Formula, Space group, System, Method, Calculated bandgap [eV], experimental value
YbHfO3, R3c, -, r2SCAN, 0.53, -
SnI2 (tin diiodide), #62, -, r²SCAN+rVV10, 2.13, SnI2 (C2/m): band gap 2.4 eV
Fe4SiO5(PO4)F, Pmn21, -, r²SCAN+U, 1.42, -
AuF2, C2/m, -, HSE06, 2.02, -
F6LiLuPb, #174, -, PBE0, 6.29, -
O3PdSr2, #71, -, r²SCAN+rVV10, 0.58, -
Cu2Si2Ti, #139, -, r²SCAN+rVV10, 0.00, -
Cl3FeIn, #15, -, r²SCAN+U+rVV10, 2.36, -
Bi2K2NaY, #115, -, HSE06, 1.52, -
CsCaBi, Pnma, -, HSE06, 1.74, -
AsGeTe, #166, -, HSE06, 0.00, -
Li2O6SbTa, #146, -, HSE06, 4.91, -
Ni2Sn2TaV, #194, -, r2SCAN, 0.00, -
CaMgCo2Ni2, Imm2, -, r2SCAN, 0.00, -
Br3ClNa2, #166, -, HSE06, 2.76, -
Ba2LaO6Sb, #148, -, HSE06, 5.84, -
NiPtSiSnY, #129, -, r2SCAN, 0.00, -
Mg3O5Pt, #12, -, HSE06, 3.93, -
Ba2OSe, #166, -, HSE06, 2.60, -
WSi4ON6, P-6m2, -, HSE06, 2.69, -
B4ReW3, #44, spin-unpolarized, r2SCAN, 0.00, -
As2CdLiY, #156, -, HSE06, 1.12, -
CrITe, #59, -, PBE, 0.00, -
KAlF4 (potassium aluminum tetrafluoride), #127, -, HSE06, 9.54, -